Computed values

At the r2SCAN+rVV10 level, KLaPo$_{2}$ [R$\bar{3}$m] shows a 6p-projected electron count per Po site in the occupied bands of 4.8 and a DOS-weighted average of E − E$_{VBM}$ over occupied Po 6p states of -1.30 eV. According to r2SCAN, Ba$_{2}$AgIn$_{3}$Sn$_{4}$ [P$\bar{4}$m2] has a 5p-projected electron count per Ba site in the occupied bands of 6.0, an occupied Ba 5p band centre relative to E$_{F}$ of -14.51 eV, a 4d-projected electron count per Ag site in the occupied bands of 9.9, an occupied Ag 4d band centre relative to E$_{F}$ of -4.77 eV, a 5s-projected electron count per In site in the occupied bands of 1.2 and an occupied In 5s band centre relative to E$_{F}$ of -6.13 eV. According to r2SCAN, CrVO4-type InPO$_{4}$ has a 2p-projected electron count per O site in the occupied bands of 5.0 and a DOS-weighted average of E − E$_{VBM}$ over occupied O 2p states of -2.95 eV. At the r2SCAN+rVV10 level, C4H16N10O6S [P-1] shows a 2p-projected electron count per N site in the occupied bands of 3.7, a DOS-weighted average of E − E$_{VBM}$ over occupied N 2p states of -5.96 eV, a 3p-projected electron count per S site in the occupied bands of 1.2 and a DOS-weighted average of E − E$_{VBM}$ over occupied S 3p states of -7.38 eV. According to r2SCAN, Sc$_{5}$Zr$_{5}$Bi$_{6}$ [Amm2] has a 6p-projected electron count per Bi site in the occupied bands of 3.7 and an occupied Bi 6p band centre relative to E$_{F}$ of -3.56 eV. At the r2SCAN level, MgScHfS$_{4}$ [Imma] shows a 3d-projected electron count per Sc site in the occupied bands of 1.7, a 5d-projected electron count per Hf site in the occupied bands of 2.7, a 3p-projected electron count per S site in the occupied bands of 4.9 and an occupied S 3p band centre relative to E$_{F}$ of -4.72 eV. At the r2SCAN level, PrFeSb$_{3}$ [Pbcm] shows a 5p-projected electron count per Sb site in the occupied bands of 3.5 and an occupied Sb 5p band centre relative to E$_{F}$ of -2.98 eV. According to r2SCAN, V$_{2}$GeN [P6$_{3}$/mmc] has a 3d-projected electron count per V site in the occupied bands of 3.8, an occupied V 3d band centre relative to E$_{F}$ of -2.69 eV, a 4s-projected electron count per Ge site in the occupied bands of 1.5, an occupied Ge 4s band centre relative to E$_{F}$ of -9.19 eV, a 4p-projected electron count per Ge site in the occupied bands of 2.9 and an occupied Ge 4p band centre relative to E$_{F}$ of -3.86 eV. According to r2SCAN, Rb2TiSi3O9 [P63/m] has a 2p-projected electron count per O site in the occupied bands of 5.1 and a DOS-weighted average of E − E$_{VBM}$ over occupied O 2p states of -2.53 eV. According to r2SCAN, Sc$_{6}$Ni$_{2}$Si [Immm] has a 3d-projected electron count per Sc site in the occupied bands of 1.9, an occupied Sc 3d band centre relative to E$_{F}$ of -1.60 eV, a 3d-projected electron count per Ni site in the occupied bands of 8.8, an occupied Ni 3d band centre relative to E$_{F}$ of -2.44 eV, a 3p-projected electron count per Si site in the occupied bands of 3.4 and an occupied Si 3p band centre relative to E$_{F}$ of -2.77 eV. According to r2SCAN, V$_{5}$Cr$_{3}$ [P4/mmm] has a 3d-projected electron count per V site in the occupied bands of 3.9, an occupied V 3d band centre relative to E$_{F}$ of -1.51 eV, a 3d-projected electron count per Cr site in the occupied bands of 5.2 and an occupied Cr 3d band centre relative to E$_{F}$ of -1.61 eV. According to r2SCAN, Ce2Ni3Si5 [Ibam] has a 5d-projected electron count per Ce site in the occupied bands of 2.6, an occupied Ce 5d band centre relative to E$_{F}$ of -3.30 eV, a 4f-projected electron count per Ce site in the occupied bands of 1.1, an occupied Ce 4f band centre relative to E$_{F}$ of -0.56 eV, a 3d-projected electron count per Ni site in the occupied bands of 8.9 and an occupied Ni 3d band centre relative to E$_{F}$ of -2.63 eV. According to r2SCAN, PuScSn$_{6}$ [P4/mmm] has a 6d-projected electron count per Pu site in the occupied bands of 2.6, an occupied Pu 6d band centre relative to E$_{F}$ of -3.85 eV, a 5f-projected electron count per Pu site in the occupied bands of 5.7, an occupied Pu 5f band centre relative to E$_{F}$ of -0.84 eV, a 3d-projected electron count per Sc site in the occupied bands of 1.9 and an occupied Sc 3d band centre relative to E$_{F}$ of -2.08 eV. According to r2SCAN, Ti$_{2}$RuGa$_{3}$ [P6$_{3}$/mmc] has a 3d-projected electron count per Ti site in the occupied bands of 2.8, an occupied Ti 3d band centre relative to E$_{F}$ of -1.58 eV, a 4d-projected electron count per Ru site in the occupied bands of 7.4, an occupied Ru 4d band centre relative to E$_{F}$ of -2.68 eV, a 4s-projected electron count per Ga site in the occupied bands of 1.0 and an occupied Ga 4s band centre relative to E$_{F}$ of -7.58 eV. At the r2SCAN+rVV10 level, Sr9As4S15 [R3m] shows a 4s-projected electron count per As site in the occupied bands of 1.8, a DOS-weighted average of E − E$_{VBM}$ over occupied As 4s states of -10.23 eV, a 4p-projected electron count per As site in the occupied bands of 2.8, a 3p-projected electron count per S site in the occupied bands of 5.1 and a DOS-weighted average of E − E$_{VBM}$ over occupied S 3p states of -1.86 eV. At the r2SCAN level, LaPt2Au3 [Imm2] shows a 5d-projected electron count per La site in the occupied bands of 2.2, an occupied La 5d band centre relative to E$_{F}$ of -3.50 eV, a 4f-projected electron count per La site in the occupied bands of 0.2, an occupied La 4f band centre relative to E$_{F}$ of -2.57 eV, a 5d-projected electron count per Pt site in the occupied bands of 9.1 and an occupied Pt 5d band centre relative to E$_{F}$ of -2.87 eV. At the r2SCAN+U level, Ni3TeO6 [R-3] shows a 3d-projected electron count per Ni site in the occupied bands of 8.2, a DOS-weighted average of E − E$_{VBM}$ over occupied Ni 3d states of -2.55 eV, a 5s-projected electron count per Te site in the occupied bands of 0.7, a DOS-weighted average of E − E$_{VBM}$ over occupied Te 5s states of -9.80 eV, a 5p-projected electron count per Te site in the occupied bands of 1.2 and a DOS-weighted average of E − E$_{VBM}$ over occupied Te 5p states of -5.81 eV. At the r2SCAN+U level, V$_{3}$O$_{4}$F$_{2}$ [P2$_{1}$] shows a 3d-projected electron count per V site in the occupied bands of 3.0, a DOS-weighted average of E − E$_{VBM}$ over occupied V 3d states of -3.01 eV, a 2p-projected electron count per O site in the occupied bands of 4.9, a DOS-weighted average of E − E$_{VBM}$ over occupied O 2p states of -4.48 eV, a 2p-projected electron count per F site in the occupied bands of 5.6 and a DOS-weighted average of E − E$_{VBM}$ over occupied F 2p states of -6.55 eV. At the r2SCAN level, RhCuAuIn [Pmmm] shows a 5s-projected electron count per In site in the occupied bands of 1.2, an occupied In 5s band centre relative to E$_{F}$ of -6.47 eV, a 5p-projected electron count per In site in the occupied bands of 2.2 and an occupied In 5p band centre relative to E$_{F}$ of -4.24 eV. At the r2SCAN level, EuMnRhGe$_{2}$ [I$\bar{4}$m2] shows a 5d-projected electron count per Eu site in the occupied bands of 1.8, an occupied Eu 5d band centre relative to E$_{F}$ of -3.28 eV, a 4f-projected electron count per Eu site in the occupied bands of 6.8, an occupied Eu 4f band centre relative to E$_{F}$ of -0.28 eV, a 3d-projected electron count per Mn site in the occupied bands of 5.6 and an occupied Mn 3d band centre relative to E$_{F}$ of -2.91 eV. According to r2SCAN, InNb$_{4}$S$_{8}$ [F$\bar{4}$3m] has a 5s-projected electron count per In site in the occupied bands of 1.0, an occupied In 5s band centre relative to E$_{F}$ of -7.76 eV, a 5p-projected electron count per In site in the occupied bands of 1.5, a 4d-projected electron count per Nb site in the occupied bands of 4.0, a 3p-projected electron count per S site in the occupied bands of 4.5 and an occupied S 3p band centre relative to E$_{F}$ of -3.99 eV. At the r2SCAN level, TlBaIO$_{6}$ [P$\bar{3}$1c] shows a 5p-projected electron count per I site in the occupied bands of 1.5, a DOS-weighted average of E − E$_{VBM}$ over occupied I 5p states of -5.62 eV, a 2p-projected electron count per O site in the occupied bands of 5.0 and a DOS-weighted average of E − E$_{VBM}$ over occupied O 2p states of -2.15 eV. At the r2SCAN+rVV10 level, AgMn2Te4 [Fd-3m] shows a 4d-projected electron count per Ag site in the occupied bands of 9.8, an occupied Ag 4d band centre relative to E$_{F}$ of -4.57 eV, a 3d-projected electron count per Mn site in the occupied bands of 5.4, an occupied Mn 3d band centre relative to E$_{F}$ of -3.55 eV, a 5s-projected electron count per Te site in the occupied bands of 1.9 and an occupied Te 5s band centre relative to E$_{F}$ of -11.41 eV. According to r2SCAN, Na$_{2}$MgGeO$_{4}$ [Pc] has a 4s-projected electron count per Ge site in the occupied bands of 0.5, a DOS-weighted average of E − E$_{VBM}$ over occupied Ge 4s states of -5.87 eV, a 4p-projected electron count per Ge site in the occupied bands of 1.0, a DOS-weighted average of E − E$_{VBM}$ over occupied Ge 4p states of -3.04 eV, a 2p-projected electron count per O site in the occupied bands of 5.2 and a DOS-weighted average of E − E$_{VBM}$ over occupied O 2p states of -1.36 eV.